PBEsol gives Ni3Sn4 [C2/m] (remark: not checked against measurements) a λep of 0.246, a λtr,xx (along a) of 0.254, a b-axis (yy) transport e-ph coupling constant λtr of 0.253, a zz element of the transport electron-phonon coupling tensor λtr of 0.256 and an ωln (log-averaged phonon frequency) of 14.2 meV.